Simulation summary

Within r2SCAN+rVV10, C14H9Cl2NO5 (space group P-1, #2) is found to have a conduction-band density-of-states effective mass of 14 m₀, a conduction band effective density of states Nc at room temperature of 1.3e+21 per cm³, a gap to the next-higher conduction band of 0.00 eV, an effective hole mass of 6.3 m₀, a density of states effective mass of holes of 6.5 m₀ and a VB effective density of states at room temperature of 4.2e+20 per cm³. Mg6Pb2Ge (space group Immm, #71) was studied in DFT-r2SCAN, where its principal EFG component Vzz at the Pb site equals -4.69 ×10²¹ V/m², its ηQ(Pb) equals 0.14, its principal EFG component Vzz at the Ge site equals 2.53 ×10²¹ V/m², its ηQ(Ge) equals 0.11, its absolute value of eQV_zz/h at the germanium nucleus equals 12.0 MHz and its position of the highest-frequency peak in the germanium NQR spectrum equals 2.00 MHz. CsK4Pd3F12 (space group Im-3) was studied in DFT-r2SCAN, where its mean Bader atomic volume of cesium equals 37.3 Å³, its mean Bader atomic volume of potassium equals 19.0 Å³, its mean Bader atomic volume of palladium equals 19.5 Å³ and its mean Bader atomic volume of fluorine equals 16.6 Å³. Within r2SCAN+rVV10, CuInZrTe2Se (space group Cmcm, #63) is found to have a normalized first moment of the occupied Zr 4d projected density of states about EF of -3.14 eV, a 5s orbital population per Te atom (occupied states) of 1.8, a normalized first moment of the occupied Te 5s projected density of states about EF of -11.55 eV, a 5p orbital population per Te atom (occupied states) of 4.4, a normalized first moment of the occupied Te 5p projected density of states about EF of -3.06 eV and a 4p orbital population per Se atom (occupied states) of 4.7. Within DFT-r2SCAN, LuNi4Au (space group F-43m, #216) is found to have an imaginary part of the interband dielectric function at 3 eV of 7.8 and an imaginary part of the interband dielectric function at 5 eV of 6.4. Within DFT-r2SCAN, SrInSi (space group P63/mmc, #194) is found to have an ωp of 2.45 eV, a square root of the mean-square Fermi velocity of 4.57 ×10⁵ m/s, a product of resistivity and mean free path of 38.4 ×10⁻¹⁶ Ω m², a plasma frequency along the direction where it is lowest of 1.99 eV, a ħω_p (max) of 3.18 eV and a ρλ along the most favorable axis of 26.0 ×10⁻¹⁶ Ω m². Within r2SCAN+rVV10, Ba3Pd2Sb4 (space group C2/m) is found to have a mean Bader atomic volume of barium of 28.1 Å³, a mean Bader atomic volume of palladium of 24.1 Å³ and a mean Bader atomic volume of antimony of 34.8 Å³. Within DFT-HSE06, Sr2RhSbO6 (space group P21/c, #14) is found to have a theoretical bandgap of 2.03 eV.